{"formula": "trigonal Te", "sg": "P3121, No. 152", "case": "gold at an interstitial site", "xc": "HSE06 hybrid DFT", "shortest Au–Te bond length, q = +1 [Å]": 2.59}